DFT results

non-crystalline SiO2 with 4.1 surface OH groups per square nanometer, reaction O-H* + TiBr4 → O-TiBr3* + HBr, 1.45 nm² supercell | HSE06-D3(BJ)//r2SCAN+rVV10 (remark: r2SCAN+rVV10 missed its lab check on barriers; a higher saddle may lie on the way; a lower path may exist; one patch of a glass that a learned potential made; the slab has a lower form) | transition-state energy relative to the separated reactants: -0.33 eV
bare (0001) face of ruthenium, reaction Ru(dmpd)2 → C14H21Ru* + H* (by C-H scission; Ru(dmpd)2 = bis(2,4-dimethylpentadienyl)ruthenium) at a full inhibitor layer of (dimethylamino)trimethylsilane (bound by SiMe3(NMe2) → SiC5H14N* + ½ H2; 1.9 per nm²), 1.57 nm² supercell | rev-vdW-DF2//r2SCAN+rVV10 (remark: not checked against measurements; an unconfirmed saddle; the inhibitors move aside, over an unknown barrier) | transition-state energy relative to the separated reactants: 1.04 eV | reaction barrier from the adsorbed state: 1.19 eV | ΔE_TS, inhibited minus uninhibited surface, each at its best site: 4.00 eV
bare (110) face of tungsten, reaction [CH3O3S]* + MoCl5 → Cl* + [CH3O3S]MoCl4* at a full inhibitor layer of methanesulfonic acid (bound by MeSO3H → CH3SO3* + ½ H2; 6.1 per nm²), less one molecule per cell,, 1.48 nm² supercell | optB88-vdW//r2SCAN+rVV10 (remark: not checked against measurements; the reference layer relaxed to a lower form) | transition-state energy relative to the separated reactants: 0.02 eV | reaction barrier from the adsorbed state: 2.16 eV | reaction energy from the separated reactants to the adsorbed products: -0.46 eV